DFT results

Nb<sub>2</sub>TaO<sub>6</sub> (No. 136), (102) slab | PBEsol | surface energy per unit area: 1.16 J m-2
Sn<sub>3</sub>Mn<sub>2</sub>O<sub>8</sub> (No. 186), element: O | r2SCAN+U | surface V_O formation energy: 3.13 eV